First-principles data

## Mo₃Fe₃N (molybdenum iron nitride) (No. 227)
PBE results
remark: not the ground state
DOS near EF (about ±0.4 eV): 1.034 states/eV per atom

## HfNbAlC (hafnium niobium aluminum carbide) (No. 187), ordered, space group P-6m2, 33% unlike pairs
RPBE results
DOS near EF (about ±0.4 eV): 0.322 states/eV per atom

## Al₈C₃Sn₃ (No. 12), P = 5 GPa
PBE results
remark: doubtful
DOS near EF (about ±0.4 eV): 0.251 states/eV per atom

## VWO₅ (vanadium tungsten oxide) (No. 31)
PBE results
DOS near EF (about ±0.4 eV): 0.193 states/eV per atom
spin polarization near the Fermi level: 68.98 %
maximum local spin moment: 0.845 μ_B

## Al₃B₅As₈ (No. 6)
r²SCAN+rVV10 results
DOS near EF (about ±0.4 eV): 0.180 states/eV per atom

## intermetallic Ir₃Cu₄Al₅ (No. 35)
PBEsol results
DOS near EF (about ±0.4 eV): 0.389 states/eV per atom

## SrAsNO₂ (No. 123)
PBEsol results
DOS near EF (about ±0.4 eV): 0.249 states/eV per atom

## Sn3Si3C4Ge2 (P3m1), -1.5% uniaxial strain along [1-100]
LDA results
DOS near EF (about ±0.4 eV): 0.136 states/eV per atom

## NbW2MoSe8 (P3m1), -3.6% biaxial strain in the (0001) plane
PBE+D3(BJ) results
DOS near EF (about ±0.4 eV): 0.265 states/eV per atom
strain-induced change in total energy: 38.60 meV atom⁻¹
mean biaxial stress (tension positive): -8.784 GPa

## InAl5N5Sb (P3m1), -2% biaxial strain in the (0001) plane
PBE+D3(BJ) results
DOS near EF (about ±0.4 eV): 0.132 states/eV per atom

## 1T'-molybdenum ditelluride, under biaxial strain of +3% in the (001) plane
LDA results
DOS near EF (about ±0.4 eV): 0.398 states/eV per atom
strain-induced change in total energy: 20.45 meV atom⁻¹
mean biaxial stress (tension positive): 4.316 GPa

## In₆Sb₅N (No. 157), under biaxial strain of -2.4% in the (0001) plane
SCAN results
DOS near EF (about ±0.4 eV): 0.097 states/eV per atom